Simulation summary

hybrid DFT (HSE06) predicts that In₂Ga₂PAs₃ in Pmm2, No. 25 has a calculated VBM–CBM gap of 0.82 eV.
DFT (r2SCAN) gives Ba2CaPbTe4 in P2/m (remark: doubtful) a hole effective mass mh* harmonically averaged over directions of 0.635 m_0.
DFT-PBEsol predicts that Ca₄RuN₄ (calcium ruthenium nitride) in P1̄, No. 2 has an enthalpy of formation of -0.72 eV/atom.
SevenNet-0 (machine-learned potential) predicts that Mg9InAl2 in P4/mmm has an enthalpy of formation of -0.02 eV/atom.
DFT (LDA) predicts that Cd2HgS2Te in Imm2 (-1.5% biaxial strain in the (010) plane) has a cell volume per atom of 26.9 Å3/atom.
hybrid DFT (HSE06) predicts that MgMnCu₄Si₂S₈ in Pm, No. 6 has a cell volume per atom of 18.9 Å3/atom.
rVV10 predicts that TiSn3S3Se5 in P3m1 (+1.6% uniaxial strain along [1-100], other dimensions held) has a lowest zone-centre optic mode frequency (negative when imaginary) of -53.78 1/cm.
DFT (r2SCAN) gives the Ta-W-Cu-Ru compound Ta₄W₄CuRu in Cmmm, No. 65 a ρ of 16.68 g/cm³, an average nearest-neighbor distance ⟨dNN⟩ of 2.735 Å, a length of lattice vector a of 4.524 Å, a unit-cell edge length b of 15.80 Å, a lattice parameter c of 4.523 Å and an average nearest-neighbor distance around Ru (CN = 8) of 2.736 Å.
DFT (r2SCAN) predicts that the Fe-Pd-Cu-Pt compound Fe₂Pd₄CuPt in Cmmm, No. 65 (remark: without LO-TO splitting) has an ω_max(Γ) of 238 1/cm.
PET-OMat-S (machine-learned potential) gives Ba₂TiPtO₆ (barium titanium platinum oxide) in Fm3̄m, No. 225 a bulk elastic modulus of 157 GPa.
PET-OMat-S (machine-learned potential) gives the Sc-Ag-Cu-In compound ScAgCuIn in F4̄3m, No. 216 (+2% (001) biaxial strain) a strain energy of 3.011 meV per atom and a mean in-plane stress σ∥ (positive = tensile) of 1.389 GPa.
DFT-PBEsol predicts that Au2In in Cmcm has a ρ of 14.79 g/cm³, an average nearest-neighbor distance ⟨dNN⟩ of 2.842 Å, a length of lattice vector a of 4.918 Å, a unit-cell edge length b of 8.611 Å, a lattice parameter c of 5.397 Å and a first-shell ⟨d⟩ at the Au site of 3.047 Å.